Computed values

compound; space group; method; result
rhombohedral InSb2Se; R3m, #160; r2SCAN+rVV10; density of states at the Fermi energy including spin-orbit interaction 0.40 per eV per atom
orthorhombic Sn5Au4Ca; Immm, #71; r2SCAN meta-GGA; density of states at the Fermi energy including spin-orbit interaction 0.40 per eV per atom
orthorhombic Sn5Pt3Ba2; Ibam, #72; r2SCAN meta-GGA; density of states at the Fermi energy including spin-orbit interaction 0.36 per eV per atom
orthorhombic GaLaSb2; C2221, #20; r2SCAN+rVV10; density of states at the Fermi energy including spin-orbit interaction 0.22 per eV per atom
tetragonal CuMnHf4; P4/mmm, #123; r2SCAN meta-GGA; "density of states at the Fermi energy including spin-orbit interaction 0.69 per eV per atom; cohesion energy calculated with SO coupling 5.28 eV per atom"
tetragonal IrCo2Cr; P4/mmm, #123; r2SCAN meta-GGA; "density of states at the Fermi energy including spin-orbit interaction 0.69 per eV per atom; cohesion energy calculated with SO coupling 4.82 eV per atom"
tetragonal IrLaC; P42/mmc, #131; r2SCAN meta-GGA; "density of states at the Fermi energy including spin-orbit interaction 0.37 per eV per atom; cohesion energy calculated with SO coupling 6.51 eV per atom"
orthorhombic PtIrW; Imm2, #44; r2SCAN meta-GGA; "density of states at the Fermi energy including spin-orbit interaction 0.60 per eV per atom; cohesion energy calculated with SO coupling 6.65 eV per atom"
trigonal AlZn2Au7; P3m1, #156; r2SCAN meta-GGA; density of states at the Fermi energy including spin-orbit interaction 0.30 per eV per atom
hexagonal Mn4TaHf; P-6m2, #187; r2SCAN meta-GGA; "density of states at the Fermi energy including spin-orbit interaction 0.51 per eV per atom; cohesion energy calculated with SO coupling 4.55 eV per atom"
monoclinic BiAu6Pd2; C2/m, #12; r2SCAN meta-GGA; density of states at the Fermi energy including spin-orbit interaction 0.35 per eV per atom
Ba9Bi3N2; P-3m1; r2SCAN+rVV10; density of states at the Fermi energy including spin-orbit interaction 0.52 per eV per atom
BaRh2SnP; I4mm; r2SCAN meta-GGA; density of states at the Fermi energy including spin-orbit interaction 0.40 per eV per atom
orthorhombic Pa2NiLiS5; Cmc21, #36; r2SCAN meta-GGA; density of states at the Fermi energy including spin-orbit interaction 0.61 per eV per atom
trigonal ZnPt2Ba6; P-31m, #162; r2SCAN meta-GGA; density of states at the Fermi energy including spin-orbit interaction 0.46 per eV per atom
tetragonal Pt4YLaGe4; P4mm, #99; r2SCAN meta-GGA; density of states at the Fermi energy including spin-orbit interaction 0.50 per eV per atom
tetragonal InIr2Y3; P4/mmm, #123; r2SCAN meta-GGA; density of states at the Fermi energy including spin-orbit interaction 0.47 per eV per atom
MnRh2Pt; P4/mmm; r2SCAN meta-GGA; "density of states at the Fermi energy including spin-orbit interaction 0.71 per eV per atom; cohesion energy calculated with SO coupling 5.07 eV per atom"
ScPdSn; P-62m; r2SCAN meta-GGA; density of states at the Fermi energy including spin-orbit interaction 0.59 per eV per atom
Ag2AuZn4; Cmmm; r2SCAN meta-GGA; density of states at the Fermi energy including spin-orbit interaction 0.25 per eV per atom
tetragonal PtRuYSi2; I-4m2, #119; r2SCAN meta-GGA; "density of states at the Fermi energy including spin-orbit interaction 0.39 per eV per atom; cohesion energy calculated with SO coupling 6.01 eV per atom"
FrMn5Se8; C2/m; r2SCAN meta-GGA; density of states at the Fermi energy including spin-orbit interaction 0.50 per eV per atom
tetragonal KCsPo4; P4/mmm, #123; r2SCAN+rVV10; density of states at the Fermi energy including spin-orbit interaction 0.39 per eV per atom
Nb12InSb3; Pmmm; r2SCAN meta-GGA; density of states at the Fermi energy including spin-orbit interaction 1.06 per eV per atom
orthorhombic Ta3Rb2S6; Cmc21, #36; r2SCAN meta-GGA; "density of states at the Fermi energy including spin-orbit interaction 0.28 per eV per atom; cohesion energy calculated with SO coupling 5.18 eV per atom"
Ir2Al8Ge; C2/m; r2SCAN meta-GGA; density of states at the Fermi energy including spin-orbit interaction 0.24 per eV per atom
tetragonal MoNb2Ta; P4/mmm, #123; r2SCAN meta-GGA; density of states at the Fermi energy including spin-orbit interaction 1.04 per eV per atom
LaNi2Au3; P6/mmm; r2SCAN meta-GGA; density of states at the Fermi energy including spin-orbit interaction 0.29 per eV per atom
tetragonal WY2C2; P42/mnm, #136; r2SCAN meta-GGA; "density of states at the Fermi energy including spin-orbit interaction 0.37 per eV per atom; cohesion energy calculated with SO coupling 6.63 eV per atom"
tetragonal Pt12Fe3Mn; P4/mmm, #123; r2SCAN meta-GGA; "density of states at the Fermi energy including spin-orbit interaction 0.79 per eV per atom; cohesion energy calculated with SO coupling 5.26 eV per atom"
tetragonal Ga2AuCa5; I4/mcm, #140; r2SCAN meta-GGA; density of states at the Fermi energy including spin-orbit interaction 0.68 per eV per atom
hexagonal AuAgMg6; P-6m2, #187; r2SCAN meta-GGA; density of states at the Fermi energy including spin-orbit interaction 0.29 per eV per atom